DFT results

Q: What does PET-OMat-S (machine-learned potential) give for a neutral silicon monovacancy (next to 6 Si, 2 Ti and 4 W) in tungsten titanium silicide WTiSi2 (space group Pmm2) (relative to the pure elements, supercell of 32 atoms)?
A: The defect formation energy is 2.37 eV.

Task: estimate the DFT (PBEsol) result for a lithium atom occupying a cadmium lattice site in B4CdSn (space group Pmmm) (1 out of 4).
Answer: density of states within about 0.4 eV of the Fermi level 0.253 states/eV per atom